Formula & Space group & Case & Method & Result & expt. \\
\hline
rhombohedral Sm2Cr15Ga2C3 & R-3m & - & PBE & heat of formation -0.03 eV/atom & - \\
MgGa2H8 & P-3m1 & - & rev-vdW-DF2 & mass density 2.071 g/cm^3; mean nearest-neighbor separation 1.618 Å; lattice parameter along the a axis 5.236 Å; c-axis length 5.802 Å; average nearest-neighbor distance at the 4-coordinate Ga site 1.596 Å & - \\
monoclinic W3MoS4Se4 & Cm & -1.6% isotropic strain within the (100) plane & PBE+D3(BJ) & mh* (harmonic average over directions) 0.876 m0; energy difference ΔE with respect to the unstrained lattice 8.260 meV atom⁻¹; mean in-plane normal stress in the tension-positive convention -4.417 GPa & - \\
Li2BiNbO6 & Amm2 & -1.5% uniaxial strain along [010] & B3LYP & theoretical energy gap 2.06 eV & - \\
orthorhombic CdHgSSe & Pmm2 & +2.4% isotropic strain within the (001) plane & r2SCAN & lattice parameter along the a axis 4.377 Å; cell parameter along the b axis 4.383 Å; c-axis length 5.789 Å; mass density 6.340 g/cm^3; mean nearest-neighbor separation 2.600 Å; smallest first-neighbour distance of sulfur 2.572 Å & - \\
monoclinic AgCrS2 (silver chromium disulfide) & C2/m & - & PBEsol & net spin moment 0.00 μB per atom & - \\
rhombohedral MgSiN2 (magnesium silicon nitride) & R3m & - & PBEsol & mass density 3.076 g/cm^3; mean nearest-neighbor separation 1.785 Å; lattice parameter along the a axis 3.075 Å; c-axis length 15.90 Å; average nearest-neighbor distance at the 4-coordinate Mg site 2.007 Å & MgSiN2 (Pna21): density 3.12 g/cm³ (X-ray density, X-ray powder diffraction) \\
cubic BiCr3F12 & Im-3m & - & r2SCAN & net spin moment 0.19 μB per atom & - \\